First-principles data

hexagonal WMo$_2$VTe$_8$ [P$\bar{6}$m2, #187], Sb replacing W, on 1 of 4 sublattice sites | PBEsol+DMFT | maximum long-time d-shell magnetic moment in the paramagnetic phase: 0.822 μB | maximum short-time (τ = 0) d-shell moment: 2.033 μB
monoclinic NbCr$_2$Se$_6$ [C2/m, #12], two-dimensional crystal, layer number N = 1 | PBEsol+DMFT | maximum long-time d-shell magnetic moment in the paramagnetic phase: 2.895 μB | maximum short-time (τ = 0) d-shell moment: 3.194 μB
tetragonal Mg$_2$La$_2$Sb$_2$N (100) surface [I4/mmm, #139], thickness t = 9.1 Å | vdW-DF3-opt2 | near-Fermi-level density of states (DOS, window half-width ≈ 0.2 eV): 0.349 states/eV per atom
Ru3CuAl4 [Pmmm], Ga substituting for Al (next to 6 Al and 8 Ru), 1 in 16 | PET-MAD-S 1.6 (machine-learned potential) | ΔE$_{sub}$: 0.85 eV